Simulation summary

Compound  Case  Method  Remark  Change in the product's energy relative to the separated reactants on including ZPE [eV]
adsorbate-free Si(001)-(2×1)  reaction PH3(g) → PH2* + H* (dissociative adsorption) at facing atoms of two dimer rows (bare Si and bare Si), 2.36 nm² cell  r2SCAN+rVV10  a state with two lone dangling bonds may have a lower, spin-polarized form  0.06